## RbMgCrCl6 (P312)
PET-OMat-S (machine-learned potential) results
remark: without LO-TO splitting
highest optical phonon frequency at Γ: 338 cm⁻¹